First-principles data

Within DFT (r2SCAN), BaReN3 (space group C2/c) is found to have a formation energy of -0.68 eV/atom.
tetragonal Al1 Cu1 Hg2 S4 (space group I$\bar{4}$) was studied in r²SCAN, at 300 K with vibrations, where its volume at 300 K with vibrations by r2SCAN equals 22.02 Å³ per atom.
delafossite CuInO$_{2}$ was studied in hybrid DFT (HSE06), where its calculated band gap equals 1.71 eV.
Within DFT (r2SCAN), cubic Ni1 Ti2 (space group Fd$\bar{3}$m) is found to have a bulk modulus of 151 GPa.
tetragonal Br2 F4 Ge1 Rb2 (space group I4/mmm) was studied in optB86b-vdW, where its density equals 4.06 g/cm³ and its energy above competing phases equals 48 meV/atom.
trigonal Al4 O9 V2 (space group P$\bar{3}$c1) was studied in Meep, on r²SCAN+U with the gap of HSE06, where its wire-grid extinction ratio at 193 nm equals 6.3 dB and its wire-grid transmittance at 193 nm equals 67 %.
orthorhombic Hf1 N3 Sc2 (space group Immm) was studied in DFT (r2SCAN), where its shear modulus equals 184 GPa and its Young's modulus equals 439 GPa.
Within DFT (r2SCAN), the (100) surface of Hf2Co (space group Fd-3m) (no spin) is found to have a work function of 3.63 eV.
Within Boltzmann equation in r²SCAN+U, monoclinic Gd$_{2}$MoO$_{6}$ is found to have a share of the lattice thermal conductivity that is tunnelling between modes at 300 K by the Boltzmann equation in r2SCAN+U of 19.55 % and a mean width of the phonons, as a share of their frequency, in r2SCAN+U at 300 K of 2.4 %.
Within r²SCAN+rVV10, orthorhombic As1 Br2 Rb5 S4 (space group Amm2) is found to have a calculated band gap of 2.57 eV.
Within DFT (r2SCAN), rhombohedral Bi1 Nd1 O3 (space group R3c) is found to have a volume of 16.9 Å³/atom.
Within DFT (r2SCAN), CdZnSeS (space group R3m) is found to have a volume of 23.9 Å³/atom.
Within DFT (r2SCAN), KInCr2O8 (space group R-3) is found to have a bulk modulus of 25 GPa.
Within DFT (r2SCAN), rhombohedral C1 Hf2 N1 (space group R$\bar{3}$m) is found to have a phonon-limited resistivity at 300 K of 10.9 μΩ cm.
trigonal In1 S3 Si1 (space group P$\bar{3}$1m) was studied in perturbation theory (r²SCAN), where its electronic permittivity, as AMSET was given it equals 5.9.
Ag2CdSiTe4 (space group I-42m) (temperature: 300, bands: hse06, carriers: holes, doping: 19) was studied in strained cells' levels (r²SCAN, without spin-orbit coupling), where its holes' deformation potential equals 2.5 eV.